DFT results

We ran revTPSS on cubic ZIS (remark: doubtful: it includes the strain energy of another functional's geometry) and found that its E_form is -0.63 eV atom⁻¹.